Simulation summary

Within r²SCAN with HSE06 band edges + a polaron self-interaction correction, the Cd_Zr defect in hafnium zirconate (space group P-1) (ordered phase of the alloy) (remark: such peaks were too low in GaN) is found to have a peak emission energy Eem for electron capture at charge -1 (if radiative) of 3.10 eV.
Within r²SCAN with HSE06 band edges, the Pt_i defect in boron nitride (space group F-43m) (remark: a lower state may be missing; the guest may have taken a host atom's site; not converged with the cell's size; such peaks were too low in GaN) is found to have an emission peak energy for radiative hole capture in charge state 0 of 2.29 eV.
The Ta_i defect in InAl3P4 (space group P-43m) (ordered phase of the alloy) was studied in r²SCAN with HSE06 band edges (remark: a lower state may be missing; such peaks were too low in GaN), where its emission peak energy for radiative hole capture in charge state +1 equals 1.08 eV.
The K_Al defect in GaAl7N8 (space group Cm) (ordered alloy, Wyckoff position 2a, coordinated by 4 N at an average distance of 1.90 Å) was studied in r²SCAN with HSE06 band edges + a polaron self-interaction correction (remark: a lower state may be missing; such peaks were too low in GaN), where its peak emission energy Eem for electron capture at charge -1 (if radiative) equals 1.89 eV.
Interstitial Zn in zinc-blende CdTe (space group F-43m) was studied in r²SCAN+rVV10 with HSE06 band edges (remark: a lower state may be missing; such peaks were too low in GaN), where its emission peak energy for radiative hole capture in charge state 0 equals 0.77 eV.